At the SevenNet-l3i5 (machine-learned potential) level, ScZrNi2 (Fm-3m, no. 225) shows an energy of formation of -0.5 eV/atom.

According to PET-OMat-S (machine-learned potential), Cd3SeTe2 (C2/c, no. 15) has an energy of formation of -0.3 eV/atom.

According to PBEsol, ZnSnPAs (R3m) has an energy of formation of -0.1 eV/atom.

According to PBEsol, SSe2 (P4_12_12, no. 92) has an energy of formation of 0.2 eV/atom.

According to r2SCAN, HfRhCuSn (F-43m) has an energy of formation of -0.5 eV/atom.

According to r2SCAN+SOC, Nb3MoRu2 (Cmmm) has an energy of formation of -0.3 eV/atom.

At the r2SCAN level, ordered Ba0.5Sr0.5F2 (P4/mmm, no. 123) (superlattice with 1/1 periodicity) shows an energy of formation of -4.2 eV/atom.

According to optB88-vdW, LaHgHfBi3 (P2_1/m, no. 11) has an energy of formation of -0.4 eV/atom.

At the HSE06 level, LaYMn2Co2P4 (C222, no. 21) shows an energy of formation of -0.6 eV/atom.

According to PBEsol, Hf2NbSb (P4/mmm) has an energy of formation of -0.4 eV/atom.

At the RPA@r2SCAN level, SbRh3 (Pm-3m, no. 221) shows an energy of formation of -0.3 eV/atom.

At the optB88-vdW level, Rh2CuZn3 (Cmmm) (remark: doubtful: it includes the strain energy of another functional's geometry) shows an energy of formation of -0.3 eV/atom.

According to PET-OMat-S (machine-learned potential), ZnGa2STe3 (P1) has an energy of formation of -0.5 eV/atom.

According to vdW-DF-C09, Mo4PdSi5 (P4/mmm, no. 123) (remark: doubtful: it includes the strain energy of another functional's geometry) has an energy of formation of -0.2 eV/atom.

According to PBEsol, LiCdBO3 (P-1, no. 2) has an energy of formation of -2.0 eV/atom.

At the BEEF-vdW level, RhNiAl2 (Fm-3m) shows an energy of formation of -0.8 eV/atom.

According to SCAN, Zr3Cu2AuAl3 (P-62m, no. 189) has an energy of formation of -0.7 eV/atom.

At the PBEsol level, SnSi5C6 (P3m1) shows an energy of formation of 0.0 eV/atom.

At the vdW-DF-cx level, KOsF6 (R-3, no. 148) shows an energy of formation of -2.3 eV/atom.

According to LDA, CuInPd (P2_1/m, no. 11) (remark: doubtful: it includes the strain energy of another functional's geometry) has an energy of formation of -0.3 eV/atom.

According to PET-OMAD-S (machine-learned potential), LaAgMg3In2 (P-4m2, no. 115) has an energy of formation of -0.2 eV/atom.

When MgTe (wurtzite (B4), P63mc) is measured, the formation enthalpy is -208 kJ/mol, or -1.08 eV/atom (298 K). According to HSE06, MgTe (F-43m, no. 216) (remark: doubtful: it includes the strain energy of another functional's geometry) has an energy of formation of -1.0 eV/atom.

At the PET-OMat-S (machine-learned potential) level, ordered PbS0.75Se0.25 (C2/m, no. 12) shows an energy of formation of -0.6 eV/atom.

According to r2SCAN+SOC, BeAg2SnTe4 (I-4) (remark: doubtful: it includes the strain energy of another functional's geometry) has an energy of formation of -0.2 eV/atom.